When Cs₂AgIrCl₆ (Fm3̄m) is calculated with r²SCAN0, the calculated band-gap energy is 3.3 eV. We ran HSE06 on Ca₂V₃O₈ (C2/m) (+1.5% isotropic strain within the (001) plane) and found that its calculated band-gap energy is 2.6 eV. We ran r2SCAN on Mg₈SeTe₇ (Fmm2) (+1.5% biaxial strain parallel to (100), zero out-of-plane strain) and found that its calculated band-gap energy is 2.8 eV. When Mn₂CrGeS₆ (R3) (under uniaxial strain of +1.5% in the [0001] direction) is calculated with HISS, the calculated band-gap energy is 0.0 eV.